First-principles data

RPBE on r²SCAN geometries predicts that Mo diffusion by exchange with a vacancy in cubic TaC (tantalum(IV) carbide) in #225 (substitutional on the Ta site, paired with V_Ta) (remark: the same calculation in r2SCAN missed its lab check; a lower path may be missing) has an activation energy of diffusion at a fixed vacancy concentration of 4.73 eV.
RPBE on r²SCAN geometries predicts that Cu migration by the vacancy mechanism in W2C in P-31m (on W's site, paired with a vacancy of W) (remark: the same calculation in r2SCAN missed its lab check) has an activation energy of diffusion at a fixed vacancy concentration of 2.66 eV.
r²SCAN gives Cu migration by the vacancy mechanism in Mo2C in Pbcn (on Mo's site, paired with a vacancy of Mo, axes a < c < b) (remark: this method missed its lab check) an activation energy of diffusion at a fixed vacancy concentration of 2.51 eV.
PBEsol on r²SCAN geometries gives Cu diffusion by exchange with a vacancy in cubic ZrN (zirconium(III) nitride) in #225 (substitutional on the Zr site, paired with V_Zr) (remark: the same calculation in r2SCAN missed its lab check) an activation energy of diffusion at a fixed vacancy concentration of 2.93 eV.